When YInBr6 (yttrium indium bromide) (C2) is calculated with HSE06+D3, the mean atomic volume is 34.5 Å^3/atom.
When In3AlPAs3 (Pmm2) (at 1 GPa) is calculated with DFT (LDA), the mean atomic volume is 24.9 Å^3/atom.
We ran DFT (LDA) on InAlPSb (P2_1/m) and found that its mean atomic volume is 21.7 Å^3/atom.
When PtNi4Al5 intermetallic (P4/mmm) is calculated with DFT-r2SCAN, the mean atomic volume is 12.3 Å^3/atom.